When hexagonal Nb<sub>6</sub>TaC<sub>2</sub>N<sub>5</sub> in #187 is calculated with PBEsol, the DOS within ~0.4 eV of E<sub>F</sub> is 0.372 states/eV per atom.
We ran r2SCAN+rVV10 on a (010)-oriented orthorhombic sodium nickelate surface in #59 (9.0 Å film) and found that its surface energy per unit area is 0.42 J m-2.